First-principles data

Formula & Space group & Method & Result & observed \\
\hline
WC-type TaC & P-6m2 & DFT (r2SCAN) & calculated density 13.86 g/cm3; cohesive energy (E$_{coh}$) 8.05 eV per atom; density of states at the Fermi level 0.379 per eV per atom & TaC (Fm-3m): density 14.48 g/cm³ (theoretical (fully dense)); TaC (NaCl type, Fm-3m): cohesive energy 8.49 eV per atom \\
Mg6GeO8 & Fm-3m & DFT (r2SCAN) & calculated density 3.90 g/cm3; energy above the convex hull of competing phases 11 meV atom⁻¹; cohesive energy (E$_{coh}$) 5.23 eV per atom & - \\
L12 LaPb$_{3}$ & - & DFT (r2SCAN) & calculated density 10.43 g/cm3; cohesive energy (E$_{coh}$) 3.65 eV per atom; density of states at the Fermi level 0.737 per eV per atom & - \\
Pd$_{5}$Au$_{2}$O$_{8}$ & P$\bar{1}$ & DFT (r2SCAN) & calculated density 8.80 g/cm3; energy above the convex hull of competing phases 46 meV atom⁻¹; cohesive energy (E$_{coh}$) 3.73 eV per atom & - \\
LaZnAl$_{3}$As$_{4}$O & P3m1 & DFT (PBEsol) & calculated density 4.66 g/cm3; energy above the convex hull of competing phases 56 meV atom⁻¹ & - \\
Zn2Sb3As & P21/c & DFT (r2SCAN) & calculated density 5.48 g/cm3; energy above the convex hull of competing phases 12 meV atom⁻¹; cohesive energy (E$_{coh}$) 2.36 eV per atom & - \\
GeSiAs & R-3m & r2SCAN+D4 & calculated density 4.28 g/cm3; energy above the convex hull of competing phases 64 meV atom⁻¹ & - \\
Nb$_{3}$ON$_{3}$ & I$\bar{4}$3m & DFT (r2SCAN) & calculated density 6.91 g/cm3; energy above the convex hull of competing phases 139 meV atom⁻¹; cohesive energy (E$_{coh}$) 6.69 eV per atom; density of states at the Fermi level 0.33 per eV per atom & - \\
Ag3NdAs & P4/nmm & BEEF-vdW & calculated density 7.75 g/cm3; density of states at the Fermi level 0.30 per eV per atom & - \\
PtPbO3 & R-3 & r2SCAN+rVV10 & calculated density 9.64 g/cm3; cohesive energy (E$_{coh}$) 4.46 eV per atom & - \\
AcNbO$_{4}$ & P2$_{1}$/c & DFT (r2SCAN) & calculated density 6.66 g/cm3; energy above the convex hull of competing phases 67 meV atom⁻¹; cohesive energy (E$_{coh}$) 6.89 eV per atom & - \\
BaTeO$_{3}$ & P4$_{1}$ & DFT (r2SCAN) & calculated density 5.52 g/cm3; energy above the convex hull of competing phases 42 meV atom⁻¹; cohesive energy (E$_{coh}$) 4.62 eV per atom & - \\